{"compound": "HfGeZrTiO8", "space_group": "Pm", "system": "N substituting for O (next to 1 Hf and 2 Ti), 6.25% N", "method": "DFT-HSE06", "remark": "doubtful", "theoretical largest energy gap near the Fermi level [eV]": 2.411}